fcc Ni by DFT-r2SCAN => maximum atomic magnetic moment μ_max 0.81 Bohr magnetons, magnetization 0.82 T, abs(P(EF)) 76 %, E(lowest non-FM order) − E(FM) 92 meV per magnetic atom; vs observed: ordered moment 0.6 μB (fcc, for Ni, 0 K, neutron diffraction), saturation magnetisation 0.641 T (0 K)
barium gadolinium palladium phosphide (BaGdPd₂P₂) in P6₃/mmc, No. 194 by DFT-r2SCAN (remark: the magnetic order is undecided) => maximum atomic magnetic moment μ_max 7.04 Bohr magnetons, magnetization 0.00 T, abs(P(EF)) 0.00 %, E(lowest non-FM order) − E(FM) -2 meV per magnetic atom
cobalt gallium germanide (Co₅Ga₄Ge) in P4/mmm, No. 123 by DFT-r2SCAN (remark: the magnetic order is undecided) => maximum atomic magnetic moment μ_max 0.93 Bohr magnetons, magnetization 0.11 T, abs(P(EF)) 10 %, E(lowest non-FM order) − E(FM) -12 meV per magnetic atom
potassium magnesium cobalt fluoride (K₃MgCo₂F₉) in P4/mmm, No. 123 by r2SCAN+U => maximum atomic magnetic moment μ_max 2.62 Bohr magnetons, magnetization 0.00 T, E(lowest non-FM order) − E(FM) -44 meV per magnetic atom
zirconium vanadium iodide (ZrVI₆) in P-31m, No. 162 by r2SCAN+D4 => maximum atomic magnetic moment μ_max 2.50 Bohr magnetons, magnetization 0.00 T, E(lowest non-FM order) − E(FM) -38 meV per magnetic atom
orthorhombic perovskite SrMoO₃ in Imma, No. 74 by DFT-r2SCAN => maximum atomic magnetic moment μ_max 0.80 Bohr magnetons, magnetization 0.00 T, abs(P(EF)) 0.00 %, E(lowest non-FM order) − E(FM) -108 meV per magnetic atom
Fe3Ni13 in P4/mmm by DFT-r2SCAN => maximum atomic magnetic moment μ_max 3.18 Bohr magnetons, magnetization 1.25 T, abs(P(EF)) 63 %, E(lowest non-FM order) − E(FM) 17 meV per magnetic atom
cubic Laves phase ZrZn₂ by DFT-r2SCAN => maximum atomic magnetic moment μ_max 0.70 Bohr magnetons, magnetization 0.26 T, abs(P(EF)) 12 %, E(lowest non-FM order) − E(FM) 51 meV per magnetic atom; vs observed: saturation magnetisation 0.04 T